DFT results

Compound; Space group; System; Functional; Remark; net spin magnetisation per cell [μB]; Maximum local spin moment [μB]
Co2NiRb2S4; Fmmm, #69; V_Co^{0} defect, supercell size: 36 atoms; r²SCAN+rVV10; -; 9; 1.394
ordered Hg0.375Zn0.625S0.375Se0.625; P3m1, #156; Ag_Hg defect (next to 4 S), substituted fraction x = 1/9; DFT (PBEsol); doubtful; 0.210; 0.028
K2GeSe3; P-1; P substituting for Se (site 1 of 3), 1 in 18; DFT (r2SCAN); -; 1; 0.417
FO4PV; P-1, #2; P_V^{0} defect (site 2 of 2), supercell size: 28 atoms; DFT (PBEsol); -; 4; 1.127